Computed values

Task: estimate the DFT-PBEsol result for Sn_{Hf}^× in tetragonal HfNi6Sn in No. 123 (32-atom supercell).
Answer: density of states within about 0.4 eV of the Fermi level 0.631 states/eV per atom

Task: estimate the DFT-PBEsol result for CaMgCu in Pbcm.
Answer: density of states within about 0.4 eV of the Fermi level 0.541 states/eV per atom, shear modulus (Hill average) 22.05 GPa, Young's modulus (Hill average) 56.29 GPa, Poisson's ratio (Hill average) 0.276, longitudinal speed of sound in a polycrystal 4.744 km/s and transverse speed of sound in a polycrystal 2.638 km/s

Task: estimate the optB88-vdW result for Sc_{In} (6-fold site) in tetragonal In5Se8 in No. 119 (1 out of 10) (remark: doubtful: the average over energy may be far from the value at the Fermi level itself, and can even change the other way).
Answer: density of states within about 0.4 eV of the Fermi level 0.669 states/eV per atom

Task: estimate the DFT (LDA) result for Ca_{Pt}^× (4-fold site) in tetragonal Ca2Pt3RhSi4 in No. 115 (40-atom supercell).
Answer: density of states within about 0.4 eV of the Fermi level 0.435 states/eV per atom

Q: What does r2SCAN+SOC give for Vac_{N}^× in tetragonal B2NRh2Sr in No. 139 (30-atom supercell)?
A: The density of states within about 0.4 eV of the Fermi level is 0.209 states/eV per atom.

Q: What does TPSS give for cubic niobium(II) oxide (NbO) in No. 221?
A: The density of states within about 0.4 eV of the Fermi level is 0.407 states/eV per atom.

Task: estimate the DFT (LDA) result for monoclinic indium sesquitelluride (In2Te3) in No. 12.
Answer: density of states within about 0.4 eV of the Fermi level 0.400 states/eV per atom

Q: What does DFT-PBEsol give for tetragonal As3BiSb4U4 in No. 121?
A: The density of states within about 0.4 eV of the Fermi level is 2.068 states/eV per atom, the spin polarisation near the Fermi level is 72.64 %, the largest spin moment on one atom is 1.553 μB and the energy of mixing from USbBi and USbAs in the P4/nmm structure is 15.11 meV/atom.

Task: estimate the AM05 result for tetragonal AgCu2 in No. 139.
Answer: density of states within about 0.4 eV of the Fermi level 0.299 states/eV per atom

Q: What does DFT-r2SCAN give for Vac_{Sr}^× in tetragonal NiSiSr in No. 129 (24-atom supercell)?
A: The density of states within about 0.4 eV of the Fermi level is 0.681 states/eV per atom.

Q: What does DFT-PBEsol give for triclinic Al3Cu2Ni3 in No. 2?
A: The density of states within about 0.4 eV of the Fermi level is 0.441 states/eV per atom, the shear modulus (Hill average) is 64.54 GPa, the Young's modulus (Hill average) is 171.3 GPa, the Poisson's ratio (Hill average) is 0.327, the longitudinal speed of sound in a polycrystal is 6.094 km/s and the transverse speed of sound in a polycrystal is 3.087 km/s.

Q: What does DFT-HSE06 give for a neutral Cu vacancy in Sr3Cu2Sn7 in P2/m (24-atom cell)?
A: The density of states within about 0.4 eV of the Fermi level is 0.360 states/eV per atom.